Simulation summary

Compound  System  Method  Remark  Ea relative to separately adsorbed reactants [eV]
reaction Rh(hfac)(CO)2* + O* → Rh(CF3C(O)CC(CF3)O)(CO)2* + OH* on Rh(211)  hfac: hexafluoroacetylacetonate  rev-vdW-DF2  this method missed its lab check  1.99
the reaction Al(N(CH3)2)2* + TiCl4* → Al(N(CH3)2)2Cl* + TiCl3* on Al-terminated Al3Ti(110)  -  r²SCAN+rVV10//rev-vdW-DF2  the same calculation in rev-vdW-DF2 missed its lab check  0.79